| Crystal | Symmetry | System | Functional | Remark | Result |
|---|---|---|---|---|---|
| Mg₄CuGa | #15 | neutral Ga-on-Mg antisite (Ga_{Mg}) (12-fold site), 24-atom cell, from the pure elements | PBEsol | - | formation energy -0.20 eV |
| Ru₂Al₃ | #139 | As replacing Al (As_{Al}) (next to 6 Al and 8 Ru), 6.67% As | r²SCAN | - | lattice constant a 3.070 Å; lattice constant c 14.35 Å; mean distance from the doped site to its 14 nearest neighbours 2.797 Å; change in volume per atom 0.040 % |
| tantalum disilicide (TaSi₂) | #151 | Sc replacing Ta (Sc_{Ta}), 1 in 9 | MACE-MPA-0 (machine-learned potential) | - | substitution energy 0.48 eV |
| Nb7Au | P4/mmm | neutral Au-on-Nb antisite (site 2 of 3), 32-atom cell, Au-rich | HSE06 | doubtful: it includes the strain energy of another functional's geometry | formation energy 0.52 eV |
| Cd₅STe₄ | #8 | P replacing Te (P_{Te}) (site 4 of 4), 1 in 12 | mBEEF | doubtful: it includes the strain energy of another functional's geometry | substitution energy 1.84 eV |
| FeCo₃Pd₃ (010) surface | #44 | 5.3 Å film | PBEsol | - | magnetic moment 1.37 μB per atom |
| EuAgSeF (101) surface | #129 | 11.1 Å film | HISS | doubtful: it includes the strain energy of another functional's geometry | surface energy 0.62 J/m² |
| Pt7Ga2Sn | I4/mmm | (100) surface, 6.1 Å film | r²SCAN | - | mean distance to the nearest neighbour 2.560 Å; distance between the film's outermost nuclei 4.361 Å; shortest distance between two atoms 2.471 Å |
| Y₂Ir₃AuSi₄ | #21 | As replacing Si (As_{Si}) (site 2 of 3), 1 in 12 | PET-MAD-S 1.6 (machine-learned potential) | - | substitution energy 0.56 eV |
| SrNiSi₂ | #160 | - | r²SCAN | - | volume 19.3 Å³ per atom |
| Mg₃Zn₄Se₇ | #160 | Al replacing Zn (Al_{Zn}) (site 3 of 4), 25% Al | HSE06 | doubtful: the k-mesh, or the interpolation on it, may be too coarse | calculated widest gap near the Fermi level 1.879 eV |
| Cr₂TiNbN₄ | #1 | C replacing N (C_{N}) (site 5 of 8), 1 in 16 | HSE06 | doubtful: it includes the strain energy of another functional's geometry | substitution energy 1.70 eV |
| Pb₃Hf₂SnO₉ | #156 | - | PBEsol0 | - | calculated widest gap near the Fermi level 4.854 eV; calculated gap between filled and empty levels 4.854 eV |
| Hf₆CoZn₂ | #189 | - | SCAN | - | density of states within about 0.4 eV of the Fermi level 1.088 states/eV per atom |
| LiLuTe₂ | #164 | neutral missing Te atom (v_{Te}), 36-atom cell | r2SCAN+rVV10 | doubtful: the moment doesn't fit the electron count, so bands are partly filled on this k-mesh | net spin moment of the cell 0.819 μB; largest spin moment on one atom 0.062 μB |
| CuSn2 | Pnma | (100) surface, 5.3 Å film | HSE06 | - | calculated band gap 0.00 eV |
| InAl₈ | #139 | neutral In-on-Al antisite (In_{Al}) (next to 11 Al and 1 In), 27-atom cell, Al-rich | WC | doubtful: it includes the strain energy of another functional's geometry | formation energy 0.12 eV |
| Al₅P₃As₂ | #5 | - | r²SCAN | - | hole mass (harmonic mean over directions) 0.329 m_e |
| WSTe | #160 | 2D sheet, 1 layer | r2SCAN+rVV10+SOC | doubtful | ionization energy 5.88 eV |
| MgTl2Cl4 | C2/m | O substituting for Cl (2-fold site), 8.33% O | OFR2 | - | net spin moment of the cell 1 μB; largest spin moment on one atom 0.278 μB |
| In₂PAs | #29 | - | PET-OMAD-S (machine-learned potential) | - | shear modulus (Hill average) 30.63 GPa; Young's modulus (Hill average) 78.03 GPa; Poisson's ratio (Hill average) 0.274; Vickers hardness (empirical estimate) 4.625 GPa; longitudinal speed of sound in a polycrystal 4.145 km/s; transverse speed of sound in a polycrystal 2.313 km/s |
| Ga2BN3 | Imm2 | (100) surface, 4.4 Å film | HSE06 | - | calculated band gap 2.31 eV |
| PtPd₄Se₈ | #166 | - | r²SCAN | - | density of states within about 0.4 eV of the Fermi level 0.383 states/eV per atom |
| HfTaCN | #156 | - | PBEsol | - | density of states within about 0.2 eV of the Fermi level 0.201 states/eV per atom; mean Fermi velocity 5.018 10⁵ m/s |